DFT results

[HSE06] orthorhombic Ba3Au (Cmcm), (110) facet, thickness t = 12.6 Å: calculated band gap = 0.00 eV
[PBEsol] hexagonal Pd2InGa (P63/mmc) (remark: without LO-TO splitting): highest zone-center phonon frequency = 216 cm⁻¹
[r²SCAN+rVV10] tetragonal TiIr2In (P4/mmm), (110) facet, thickness t = 4.2 Å: surface energy = 2.23 J/m²
[PBEsol] D022 VAl3 (I4/mmm), calcium atom occupying a vanadium lattice site, 1 out of 9: substitution energy = 1.96 eV
[HSE06] monoclinic LaMnF5 (C2/c), chromium atom occupying a manganese lattice site, 1 out of 4 (remark: not the ground state): lattice constant a = 9.445 Å, lattice constant b = 7.085 Å, lattice constant c = 7.971 Å, mean distance from the doped site to its 6 nearest neighbours = 2.113 Å, change in volume per atom = -0.251 %
[r2SCAN] η-carbide-type Ti3Cu3O, silver atom occupying a copper lattice site (6-fold site), 1 out of 12: lattice constant a = 11.22 Å, mean distance from the doped site to its 6 nearest neighbours = 2.514 Å, change in volume per atom = 1.849 %
[HSE06] PdTl2Br4Cl2 (I4/mmm): formation energy = -0.71 eV per atom
[TM] tetragonal In2AlTe4 (I-42m), neutral tellurium vacancy, 28 atoms per supercell: density of states within about 0.4 eV of the Fermi level = 0.244 states/eV per atom
[vdW-DF] Pd8Al (I4/mmm), (001) surface, 5.8 Å film (remark: doubtful: it includes the strain energy of another functional's geometry): surface energy = 1.39 J/m²
[r2SCAN] tetragonal HfPd5Cu2 (I4/mmm), (100) facet, thickness t = 6.0 Å: density of states within about 0.2 eV of the Fermi level = 0.455 states/eV per atom
[r2SCAN] hexagonal La3Pt2NiZn3 (P-62m), neutral platinum on the zinc site, 27 atoms per supercell: density of states within about 0.4 eV of the Fermi level = 0.615 states/eV per atom
[MACE-MPA-0 (machine-learned potential)] hexagonal Cr4AuGeC2 (P-6m2): shear modulus (Hill average) = 58.06 GPa, Young's modulus (Hill average) = 155.1 GPa, elastic constant C11 = 247.8 GPa, elastic constant C12 = 99.81 GPa, elastic constant C13 = 118.8 GPa, elastic constant C33 = 249.7 GPa
[r2SCAN] cubic CaYPt2 (Fm-3m), (110) facet, thickness t = 9.7 Å: calculated band gap = 0.00 eV
[PBEsol] Ag2HgBr4 (I-42m): lowest optical phonon at the zone centre (negative if imaginary) = 27.71 cm⁻¹
[vdW-DF2] CoC6N6H8O2 (C2/m): largest spin moment on one atom = 2.593 μB
[PBEsol] tetragonal MnFe2Co3 (P4/mmm), (101) facet, thickness t = 10.7 Å: net magnetic moment = 2.33 μB per atom
[LDA] tetragonal MgAu14Al (P4/mmm), neutral gold vacancy (site 5 of 5), 32 atoms per supercell: density of states within about 0.4 eV of the Fermi level = 0.314 states/eV per atom
[HSEsol] trigonal MgPbSnSe3 (P3m1): calculated smallest direct gap = 0.584 eV
[LDA] tetragonal Sn2GeSi (I-42d), neutral silicon on the germanium site, 32-atom supercell, referenced to the pure elements (remark: doubtful: it includes the strain energy of another functional's geometry): formation energy = 0.28 eV
[MS1] orthorhombic Mo2Si3C5 (Imm2), (010) facet, thickness t = 22.9 Å: calculated band gap = 0.00 eV
[TASK] ScInS3, neutral scandium vacancy in a sheet, 20 atoms per supercell (remark: doubtful: the cell, or its vacuum, may be too small for this result): ionization potential = 6.55 eV
[TASK] monoclinic ScInCrF6 (C2): largest spin moment on one atom = 3.878 μB
[HSE06] tetragonal LaSnSe (I4/mmm): calculated band gap = 0.00 eV
[r2SCAN] In3Al3P4As2 (P3m1), neutral P vacancy (site 2 of 4), 36-atom cell: mean outward shift of the defect site's first shell of neighbours = -0.068 Å, largest shift of a host atom = 0.778 Å